Formula & System & Theory & Remark & Result \\
\hline
Si(100)-2×1 with the dangling bond of every dimer atom saturated by one F & etch step F2(g) → F (on a further Si and a further Si) + F (on a further Si), with the surface's Si-Si parted (the first reaction of F2 near the Si-O back bond of (*O)2(*SiF)SiF; O inserted in two of its back bonds), in-plane cell area of 1.18 nm² & rev-vdW-DF2//r²SCAN+rVV10 & not checked against measurements & energy change on adsorption of the intact reactant (negative if bound) -0.14 eV; reaction energy from separated reactants to product -5.67 eV \\
amorphous SiO₂ bearing 1.4 free OH groups per nm² & ligand transfer O* + SOCl2 → O-SOCl* + Cl*, which hands Cl to a top Si atom (originally bonded to 4 O), cell area 1.45 nm² & HSE06-D3(BJ)//r²SCAN+rVV10 & not checked against measurements; one patch of a glass that a learned potential made; the site is in a strained three-membered ring; the surface is metastable, as it has a lower form & energy of adsorption before the reaction step (negative if bound) -0.82 eV; reaction energy from the separated reactants to the product -1.48 eV \\